DFT results

monoclinic GaSb7(PO4)8 in Cm, monoclinic; G0W0 with spin-orbit coupling; computed E_g: 5.95 eV
orthorhombic Sr2AgZn in Amm2, orthorhombic; r2SCAN; V/N: 31.6 A^3/atom
monoclinic Sn5O6 in P21/c, monoclinic; HSE06; computed E_g: 2.16 eV
cubic Ni20Sn3B6 in Fm-3m, cubic; r2SCAN; modulus of elasticity in shear: 81 GPa; Young's modulus (Y): 218 GPa
tetragonal LaPdIn5 in P4/mmm, tetragonal; PBEsol; net magnetization: 0.00 μ_B/atom
rhombohedral ZnGaAsS in R3m, rhombohedral; optB86b-vdW; net magnetization: 0.00 μ_B/atom
monoclinic Bi2(SeO3)3 in P21/c, monoclinic, substitutional As impurity at the Se site; the study of a defect (r2SCAN, against HSE06's band edges, with one trapped carrier's self-interaction removed); defect formation energy E_f (E_F at midgap, most favorable chemical potentials): 0.53 eV
Ca3Tl2Ge3 in Pnma; r2SCAN; enthalpy of formation: -0.45 eV atom⁻¹